[DFT (PBEsol)] TaMn2 [P63/mmc], -3% biaxial strain in the (10-10) plane, other dimensions held: mean distance to the nearest neighbour = 2.412 Å, shortest distance from Ta to its first shell of neighbours = 2.691 Å, longest distance from Ta to its first shell of neighbours = 2.887 Å